Computed values

According to GGA-PBEsol, Cu1 Li1 Sc2 Se4 [I-42m] has a mean electron mass of 1.23 m_e.
At the GGA-PBEsol level, Ba4 Cl1 H1 N2 [R-3m] shows a mean electron mass of 0.72 m_e.
At the HSE level, TlSrSCl [R3m] (remark: doubtful) shows a mean electron mass of 0.34 m_e.
At the rev-vdW-DF2 level, Cd4ZnS5 [I-4m2] shows a mean electron mass of 0.12 m_e.
At the GGA-PBEsol level, Ba2SrAs2 [P-3m1] (remark: doubtful: the gap is so narrow that the bands may be inverted) shows a mean electron mass of 0.37 m_e.
According to rVV10, Cd2 Pb1 Rb2 Se4 [C2/m] has a mean electron mass of 0.43 m_e.
At the BLYP level, Bi1 Ca4 Cl1 Te2 [I4/mmm] (remark: doubtful) shows a mean electron mass of 0.41 m_e.
According to r2SCAN+D3(BJ), ordered Al2Ge0.5Si0.5O5 [Amm2] has a mean electron mass of 0.60 m_e.
According to vdW-DF2, Br2 Li2 O1 Rb2 [I4/mmm] has a mean electron mass of 0.36 m_e.
At the GGA-PBEsol level, Ca1 F8 Hg3 [Pm-3m] shows a mean electron mass of 0.38 m_e.
According to MGGAC, ordered Al0.5In0.5VO4 [C2/m] (remark: doubtful) has a mean electron mass of 5.54 m_e.
According to r²SCAN, ordered Rb0.5K0.5BiF4 [C2/m] (remark: doubtful) has a mean electron mass of 1.31 m_e.
At the SOGGA level, CsMgH2F [P4/mmm] shows a mean electron mass of 0.37 m_e.
At the SOGGA level, KRbSnCl6 [P3m1] shows a mean electron mass of 0.58 m_e.
At the HLE17 level, ordered Ga0.75Al0.25As0.25Sb0.75 [Pmm2] (remark: doubtful: the gap is so narrow that the bands may be inverted) shows a mean electron mass of 0.03 m_e.
According to OFR2, Bi1 Nb1 Ru1 [F-43m] has a mean electron mass of 0.32 m_e.
According to r²SCAN, Mg2LaBiO6 [R-3] has a mean electron mass of 0.60 m_e.
According to r2SCAN+D3(BJ), RbNaGe2H6 [Pm] has a mean electron mass of 0.44 m_e.
At the r2SCAN+D3(BJ) level, As1 I1 Se1 [P21/m] shows a mean electron mass of 0.23 m_e.
At the mBJ level, Cu2 Li1 S1 Se3 V1 [Cm] (remark: doubtful) shows a mean electron mass of 3.59 m_e.
According to SCAN+rVV10, Au1 Be1 Li1 Zr1 [F-43m] has a mean electron mass of 1.03 m_e.
According to MVS, Ag2 Mg1 S4 Sn1 [P-42m] has a mean electron mass of 0.26 m_e.
At the HSE level, ordered AlP0.2As0.4Sb0.4 [Imm2] (remark: doubtful) shows a mean electron mass of 0.34 m_e.
According to r²SCAN, Ag1 As1 O3 [C2/m] has a mean electron mass of 0.28 m_e.